Calculated properties

## otherwise clean Si(001)-2×1, reaction PHC(CH3)3* → PH* + H* + CH2C(CH3)2(g) (β-hydride elimination; the group's β H atom goes to a surface Si atom that is three or more bonds from its site) at the two atoms of one dimer (Si-PHC(CH3)3 and Si-H), 2.36 nm² cell
RPBE//r2SCAN+rVV10 results
remark: not checked against measurements; the surface rearranged as it relaxed
activation energy barrier (E_a): 1.44 eV
reverse activation energy from the adsorbed products: 1.34 eV

## amorphous HfO2 surface with an OH density of 6.7 nm⁻², reaction iPrOH → OiPr* + H* (by O-H scission; iPrOH = isopropanol), 1.19 nm² of surface per supercell
r2SCAN+rVV10 results
remark: not checked against measurements; one patch of a glass that a learned potential made
reaction energy from the separated reactants to the adsorbed products: -1.10 eV

## gas-phase formation of Ga(HCOO)F2 and HF from GaF3 and HCOOH by protonolysis
ωB97M-V//ωB97X-D3(BJ) results
remark: this method missed its lab check on activation energies; the saddle lies below the separated products
enthalpic barrier at 298 K from infinitely separated reactants along the singlet reaction path: -65.0 kJ/mol

## Si3N4 on the polar faces of Al0.25Ga0.75N, N atom (bonded to 3 Si at 1.61 to 1.72 Å; 3.4 Å from the defect's centre; 5.6 Å into the amorphous Si3N4 from the interface at the N face (000-1) of Al0.25Ga0.75N) at an N vacancy (charge -1; 3.4 Å into the amorphous Si3N4 from the interface at the metal face (0001) of Al0.25Ga0.75N) in a stack
r2SCAN ΔSCF on HSE06 geometries results
remark: atoms' shifts narrowly missed their lab check; one small model of the interface; includes this model's interface dipole
N 1s CLS vs. the mean BE in the defect-free Al0.25Ga0.75N interior: -0.42 eV

## a-InGaZnO4 (low density, 5.53 g/cc), Ga atom (bonded to 4 O; 3.72 Å from the defect) at interstitial H (charge -1; as H on metal; nearest metals Zn at 1.8 Å, In at 1.9 Å, Ga at 2.6 Å, Zn at 2.7 Å and Ga at 3.4 Å)
r2SCAN results
remark: such values missed their lab check; a learned potential made the glass; usually not the lowest form at this charge
⁷¹Ga C_Q: 14.8 MHz
asymmetry η_Q of the quadrupole coupling tensor: 0.42

## clean α-MoO3(010) surface, ligand transfer O* + Hacnac → O-H* + acnac* (acnac = 4-iminopent-2-en-2-olate), which hands acnac to a top Mo atom (originally bonded to 6 O), periodic surface cell, 1.29 nm² in area
r2SCAN+rVV10 results
remark: its electronic state is in doubt; the slab may be too thin
ΔZPE_ads (before reaction): 0 eV

## isolated slab with 6 metal-atom layers built from bulk P21/c HfO2 in the (-111) orientation, 2 substitutional Sm (Hf site, second cation layer) and 1 V_O per 44 Å² supercell, clean slab
PBEsol on r2SCAN+rVV10 geometries results
remark: the same calculation in r2SCAN+rVV10 missed its lab check
segregation energy from the film's middle (negative if favorable): -0.373 eV per Sm

## a-BN (sp²), one Ar atom, in the limiting constriction of one cell, whose centre lies 2.09 Å from the nearest atom of the undistorted network, shortest contact 2.32 Å for Ar···B
r2SCAN on r2SCAN+rVV10 geometries results
remark: not checked against measurements; the glass is a bond-switching model; bonds of the glass change; counted from a lower form of the glass; one of the path's saddles is unconfirmed, so the barrier may be too low
bottleneck energy of the easiest permeation path through the glass, relative to the permeant in vacuum: 4.63 eV
diffusion activation energy E_D (maximum along the most favourable pathway through the glass, measured from the most stable site): 4.65 eV

## β-Si3N4(0001) slab terminated by 6.0 NH2 and 6.0 NH per square nanometer of surface, surface N atom (bonded to 2 H, and to O of the adsorbate; 1.1 Å above the adsorbate-free surface's top heavy atom) beside reacted O3 (split into O2 (on Si) and H2NO (with NH2 from the slab, with no bond to the surface)), adsorbate coverage of 0.67 per nm²
r2SCAN ΔSCF on r2SCAN+rVV10 geometries results
remark: its lab check passed, but had no case like this; other products may be lower; less sure, as electrons probably drifted into a level that the hole pulls down
N 1s BE (vs. E_vac of the adsorbate-free surface, one-point calibration to experiment): 405.20 eV
N 1s binding energy shift relative to the substrate peak: 4.78 eV
final-state contribution to the N 1s core-level shift relative to the substrate peak: 0.62 eV

## GaAs (space group F-43m), titanium on a gallium site at a coherent twin boundary (CTB) on (111), rotational twin, q = +1, referenced to the corresponding bulk site on the polar fault's low-energy side
PBEsol on rescaled r2SCAN geometries (VASP) results
remark: not checked against measurements; uncertain by about 0.005 eV from the potential step across the fault
E_site (hexagonal stacking, 1.2 Å from the fault midplane toward the anion face): -0.080 eV
E_site at d = 2.0 Å from the fault center (cation-face side, cubic layer): -0.048 eV

## gas-phase dissociation CF3C≡CH⁺ → CF3⁺ + C2H, parent molecule: 3,3,3-trifluoropropyne
ωB97M-V//ωB97X-D3(BJ) results
remark: not checked against measurements
energy of dissociation at 0 K: 2.79 eV

## WSi2 (space group I4/mmm), randomly located nitrogen interstitial defects (N_i), N_defects/N_sites = 3.2/100
PBEsol results
typical N–N nearest-neighbor distance: 4.55 angstrom
typical nearest-neighbor distance from N to W: 2.04 angstrom
typical nearest-neighbor distance from N to Si: 1.77 angstrom
typical W–W nearest-neighbor distance: 3.17 angstrom
typical nearest-neighbor distance from W to Si: 2.56 angstrom
typical Si–Si nearest-neighbor distance: 2.59 angstrom

## the aqueous cleavage of the Si-N bond of SiH(NH2)2-NHSiH3 (a cluster model of hydrogen-rich nitride or polysilazane) by HF, 3 further explicit waters, etchant at 1 mol/L, associative path
PBE0-D3(BJ)/SMD//B3LYP-D4 results
remark: this method missed its lab check; in ωB97M-V/SMD it lies below a neighboring minimum, so is no barrier from that side
relative free energy of the second transition structure (H transfer) at 25 °C, with the sum of the isolated reactants set to zero: -13.3 kJ/mol
ΔG(TS4) vs. separated reactants (H transfer, 25 °C): -33.0 kJ/mol

## MgO, Li-for-Mg substitution, [defect] = 1×10²⁰ cm⁻³, q = -1, ignoring scattering from mobile carriers
HSE06 (partly with r2SCAN force constants) + T-matrix and Boltzmann transport results
remark: the same calculation in r2SCAN missed its lab check on dopants that give free carriers
lattice thermal conductivity κ_L at 300 K in the mass-only approximation for defect scattering: 52.2 W m⁻¹ K⁻¹

## wurtzite GaN (space group P63mc), Sc on Ga's site next to a vacancy of Ga, net spin 2 μB at charge -1 and 1 μB at charge -2
HISS results
remark: such values missed their lab check
vertical emission energy for radiative capture of an electron by the defect in charge state -1: 1.07 eV
E_opt (vertical), electron photoionization to the conduction band from charge -2: 2.52 eV
vertical transition energy for radiative hole capture, initial charge state -2: 1.54 eV
vertical hole photoionization energy of the defect in charge state -1: 2.99 eV

## gas-phase dissociative ionization e⁻ + In(EtCp)Me2 → In(EtCp)Me⁺ + CH3 + 2 e⁻
B2GP-PLYP-D3(BJ)//ωB97X-D3(BJ) results
remark: not checked against measurements
thermodynamic energy threshold E_thr at 0 K: 8.14 eV